DFT results

(101) face of alpha-cristobalite SiO2 carrying 4.9 hydroxyls per square nanometre as single silanols, Mg atom (in C7H9MgO3; bonded to C, and to 3 O of the surface) of the adsorbed product of the step O-Mg(EtCp)* + O3 → O-Mg(EtCpO3)* (earlier: Mg(EtCp)2 binds at O-H and loses EtCp as EtCpH), θ = 0.61 nm⁻²
functional: HSE06 ΔSCF on r2SCAN+rVV10 geometries
remark: its lab check passed, but had no case like this; its calibration, in a metal, may not carry over; the product may have lower forms
Mg 2p3/2 BE (vs. E_vac of the adsorbate-free surface, one-point calibration to experiment): 56.20 eV

bare GaN(10-10), Mg atom (bonded to 4 C, and to 2 N of the surface) of intact adsorbed MgCp2, coverage 1.01 per nm²
functional: HSE06 ΔSCF on r2SCAN+rVV10 geometries
remark: its lab check passed, but had no case like this; partly dissociated, with a bond stretched by over 18%; its calibration, in a metal, may not carry over
Mg 2p3/2 BE (vs. E_vac of the adsorbate-free surface, one-point calibration to experiment): 55.86 eV